Calculated properties

crystal, symmetry, case, method, remark, result
intermetallic Ti₄RuNi₃, P4/mmm, "Pt_Ni (site 2 of 3), site fraction 1/12", HSE06 hybrid DFT, -, N(E) within ~0.4 eV of E_F 0.833 states/eV per atom
gamma titanium monoaluminide, -, -, DFT-LDA, -, N(E) within ~0.4 eV of E_F 0.922 states/eV per atom
intermetallic V₅Al, Cmmm, -, r2SCAN meta-GGA, -, N(E) within ~0.4 eV of E_F 0.991 states/eV per atom; Voigt–Reuss–Hill shear modulus 69.63 GPa; modulus of elasticity (Hill average) 184.8 GPa; Hill-averaged Poisson ratio 0.327; longitudinal sound velocity v_l (polycrystalline) 6.865 km s⁻¹; S-wave velocity of the polycrystalline material 3.482 km s⁻¹
LaCu2SnSb, Cmme, "Pd substituting for Cu (5-fold site), 1 in 12", DFT-LDA, -, N(E) within ~0.4 eV of E_F 0.256 states/eV per atom
HfZr₂S₂Te₄, Cm, -, r²SCAN+D3(BJ), -, N(E) within ~0.4 eV of E_F 0.216 states/eV per atom
Hf₃Zr₂CN₄, I4/mmm, "Bi_Zr, site fraction 1/10", HSE06 hybrid DFT, doubtful, N(E) within ~0.4 eV of E_F 0.219 states/eV per atom
intermetallic Y₂IrNiAl, Imm2, "Pd_Ir, dopant: Pd, 25%", HSE06 hybrid DFT, -, N(E) within ~0.4 eV of E_F 0.542 states/eV per atom
intermetallic Pd₁₈TlIn₂₆, R3m, -, HSE06 hybrid DFT, -, N(E) within ~0.4 eV of E_F 0.225 states/eV per atom
intermetallic Mo₂Zn₉Al₃, P3̄m1, -, r²SCAN+rVV10, -, N(E) within ~0.4 eV of E_F 0.258 states/eV per atom
intermetallic TaMoCo₅Pt, Amm2, "Zr_Ta, dopant: Zr, 25%", DFT (PBEsol), -, N(E) within ~0.4 eV of E_F 0.900 states/eV per atom; spin polarisation near the Fermi level -8.94 %; net spin magnetic moment per cell 7.572 Bohr magnetons; maximum local spin moment 0.540 Bohr magnetons
Si4GeSn3, Cm, -, r²SCAN-L, -, N(E) within ~0.4 eV of E_F 0.074 states/eV per atom
LaIrRhSb2, P4/nmm, "neutral Sb-on-Rh antisite, 30-atom cell", HISS, -, N(E) within ~0.4 eV of E_F 0.348 states/eV per atom
K₂AuBr₄ (potassium gold bromide), P4/mmm, -, DFT-LDA, -, N(E) within ~0.4 eV of E_F 0.316 states/eV per atom
intermetallic Ti₆Co₅Cu, Immm, -, DFT (PBEsol), -, N(E) within ~0.4 eV of E_F 1.119 states/eV per atom; spin polarisation near the Fermi level 12.12 %; Voigt–Reuss–Hill shear modulus 51.71 GPa; modulus of elasticity (Hill average) 141.3 GPa; maximum local spin moment 0.788 Bohr magnetons; Hill-averaged Poisson ratio 0.367
Ba₂RuAlO₆ (barium ruthenium aluminum oxide), Fm3̄m, "V_O⁰, 30-atom host supercell", DFT (PBEsol), not the ground state; doubtful: two programs disagree under PBEsol, N(E) within ~0.4 eV of E_F 0.300 states/eV per atom; spin polarisation near the Fermi level -40.05 %; net spin magnetic moment per cell 8.997 Bohr magnetons; maximum local spin moment 1.599 Bohr magnetons
intermetallic Ag₃Al₅, P3m1, -, r²SCAN+D3(BJ)-ATM, -, N(E) within ~0.4 eV of E_F 0.334 states/eV per atom